Task: estimate the PBEsol+U result for a two-dimensional structure of MgH2O2.
Answer: CBM effective mass 0.73 m_0

Q: What does PBE give for CaCrO4 in I41/amd (+1.5% biaxial strain in the (001) plane, other dimensions held)?
A: The CBM effective mass is 1.45 m_0.

Q: What does LDA give for HgZn3S4 in P3m1?
A: The CBM effective mass is 0.10 m_0.

Experimentally, Cu2O (Pn-3m) has an electron mass of 0.99 m_e (cuprite, polaron mass, before polaron correction).
Task: estimate the LDA result for cuprite (cuprous oxide).
Answer: CBM effective mass 0.95 m_0

Q: What does PBE give for Ba2ZrTiO6 in Pmm2?
A: The CBM effective mass is 0.73 m_0.

Task: estimate the optB88-vdW result for WMo3Se5Te3 in No. 156 (remark: doubtful: the gap is so narrow that the bands may be inverted).
Answer: CBM effective mass 0.76 m_0

Task: estimate the PBE result for Cu2InAlO4 in No. 164.
Answer: CBM effective mass 0.53 m_0

Q: What does LDA give for YIn2AlO6 in No. 146?
A: The CBM effective mass is 0.31 m_0.

Q: What does PBEsol give for Tl2BiSbTe4 in C2/m (remark: doubtful: the gap is so narrow that the bands may be inverted)?
A: The CBM effective mass is 0.09 m_0.

Q: What does GLLB-SC give for MgCdHF3 in Cmcm (+1.5% biaxial strain in the (001) plane, other dimensions held)?
A: The CBM effective mass is 1.24 m_0.

Task: estimate the PBE result for Ga2PAs in No. 6 (+2.4% biaxial strain in the (010) plane) (remark: doubtful: the gap is so narrow that the bands may be inverted).
Answer: CBM effective mass 0.03 m_0

Task: estimate the r2SCAN result for TiGe3O8 in No. 12 (-1% biaxial strain in the (010) plane).
Answer: CBM effective mass 1.41 m_0

Q: What does PBEsol give for Pb2ZrTiO6 (PZT 50/50) in No. 123 (remark: doubtful)?
A: The CBM effective mass is 0.75 m_0.

Task: estimate the r2SCAN result for Mo2Se3Te in P3m1.
Answer: CBM effective mass 0.53 m_0

Task: estimate the PBE result for a two-dimensional structure of AgNbCl6.
Answer: CBM effective mass 1.77 m_0

Q: What does PBE give for LaScY2O6 in No. 156?
A: The CBM effective mass is 1.44 m_0.

Q: What does PBE give for InGa3Al2P6 in No. 6 (+1.5% uniaxial strain along [010], other dimensions held) (remark: doubtful)?
A: The CBM effective mass is 0.20 m_0.

Q: What does PBEsol give for InGaAl2O6 in Cm (+4.5% biaxial strain in the (010) plane)?
A: The CBM effective mass is 0.28 m_0.

Q: What does rVV10 give for Al4Se3S in No. 156?
A: The CBM effective mass is 0.48 m_0.

Q: What does GLLB-SC give for a two-dimensional structure of Sn3SSe5 (+2% biaxial strain in its plane) (remark: doubtful)?
A: The CBM effective mass is 0.36 m_0.

Task: estimate the PBEsol result for Sr2PbTiO6 in No. 87.
Answer: CBM effective mass 0.40 m_0

Q: What does TPSS give for LiYO2 in No. 141 (on the lattice of LiInO2)?
A: The CBM effective mass is 0.69 m_0.

Task: estimate the revTPSS result for KScSn2O6 in No. 38.
Answer: CBM effective mass 0.22 m_0

Task: estimate the r2SCAN result for Li3CaMnAs3 in No. 148 (remark: doubtful: the gap is so narrow that the bands may be inverted).
Answer: CBM effective mass 1.28 m_0

Task: estimate the LDA result for MgZnO2 in No. 123 (+2% uniaxial strain along [100]).
Answer: CBM effective mass 0.25 m_0

Q: What does PBE+D3 give for orthorhombic ZnGeN2 in Pna21 (+2% biaxial strain in the (001) plane, other dimensions held)?
A: The CBM effective mass is 0.15 m_0.

Task: estimate the PBE result for LaBiAl2O6 in No. 155.
Answer: CBM effective mass 0.33 m_0

Task: estimate the r2SCAN result for Ga5Al3S8 in No. 156 (on the lattice of Ga5Al3Se8) (remark: doubtful).
Answer: CBM effective mass 0.28 m_0

Q: What does GLLB-SC give for Zn4TeSe3 in P-43m?
A: The CBM effective mass is 0.11 m_0.

Task: estimate the rev-vdW-DF2 result for BrF3 (bromine trifluoride) in No. 36 (+1% uniaxial strain along [001]).
Answer: CBM effective mass 1.45 m_0

Q: What does PBE give for hexagonal germanium dioxide (+0.75% biaxial strain in the (11-20) plane)?
A: The CBM effective mass is 0.43 m_0.

Q: What does WC give for Cs2Ga2SO3 in R-3m?
A: The CBM effective mass is 0.22 m_0.